Calculated properties

Task: estimate the DFT-r2SCAN result for a regular As-As bond near the interface of Al2O3 on As-terminated GaAs(001) (1.5 Å into the GaAs from interface 2, the lower As-terminated (001) face of GaAs against Al2O3, total charge 0, reaction: among the atoms of As-As + H2, a step that breaks As-As, As-H, As-H, O-Al and Al-H and forms As-H, As-H and As-H) (remark: one path at one site in one model; not checked against measurements).
Answer: ΔE_IS vs. neutral site + H2(g) 0.15 eV and E_FS relative to neutral site + H2(g) -0.17 eV

Task: estimate the B3LYP-D4/C-PCM result for the second transition state in the aqueous cleavage of the Si-O bond of Si(OH)3-OCH3 (a cluster model of deposited SiO2) by H3PO4 (3 further explicit waters, etchant at 1 mol/L, associative path; at this point: H transfer).
Answer: Si–O distance to the leaving group 1.733 Å and unsigned wavenumber of the imaginary mode 262 cm^-1

Q: What does HSE06 on r2SCAN geometries give for a Zn atom (bonded to 4 O at 1.94 to 2.03 Å) (the higher in coupling of 2 such) in gallium zinc oxide (amorphous, 1 Ga per 5 Zn) (defect-free, melt-quenched sample 7) (remark: such values missed their lab check; a learned potential made the glass)?
A: The ⁶⁷Zn quadrupolar coupling constant C_Q is 22.8 MHz.

Q: What does DFT-HSE06 give for the complex formed by a substitutional Ge dopant and a Si interstitial in diamond cubic silicon (Fd-3m, cubic) (total magnetic moment 1 μB for q = +1 and 0 μB for q = 0, metastable configuration at q = 0) (remark: one charge is never the lowest (negative U); it has rearranged away from the named sites; such energies were too low in their lab check)?
A: The vertical emission energy for radiative electron capture at charge state +1 is 0.18 eV, the vertical electron photoionization energy of the defect in charge state 0 is 0.73 eV, the E_em for hole capture at q = 0 (vertical, if radiative) is 0.41 eV and the vertical optical transition energy for hole ionization at q = +1 is 0.96 eV.

Q: What does HSE06-D3(BJ)//r2SCAN+rVV10 give for the reaction Sc* + 3 H(Me2amd)(g) → Sc vacancy holding 3 H + Sc(Me2amd)3(g) (Me2amd = N,N'-dimethylacetamidinate) at a top Sc atom (originally bonded to 5 O) on clean (111) surface of bixbyite Sc2O3 (1.67 nm² surface cell) (remark: r2SCAN+rVV10 missed its lab check on which materials etch)?
A: The energy of the overall reaction per atom removed is 0.93 eV.

Task: estimate the rev-vdW-DF2 result for incoming H atom adsorbed on Ir(211) with 9.1 H per nm² already on the surface (surface cell area 1.09 nm²).
Answer: net adsorbate charge (Bader partitioning of the electron density) -0.13 e, work-function difference between the surface with and without the adsorbate -0.03 eV and upper end of the adsorbate's harmonic vibrational spectrum 1390 cm^-1

Q: What does LAK on r2SCAN geometries give for an In atom (bonded to 5 O; 3.98 Å from the defect) at an O vacancy (charge +2; the missing O was bonded to 1 In and 2 Ga; nearest metals Ga at 2.0 Å, In at 2.0 Å, Ga at 3.0 Å, Ga at 3.1 Å and Ga at 3.5 Å) in amorphous InGaZnO_x (In/Ga/Zn molar ratio 2/3/1) (remark: such values missed their lab check, which had only other elements; a learned potential made the glass)?
A: The quadrupole coupling constant C_Q of ¹¹⁵In is 154 MHz.

Q: What does DFT-r2SCAN give for C diffusion along the Σ19 (116)[1-10] symmetric tilt grain boundary in bcc Mo (remark: this method missed its lab check)?
A: The E_m of interstitial C along [1-10] is 1.04 eV and the E_m of interstitial C along [33-1] is 3.42 eV.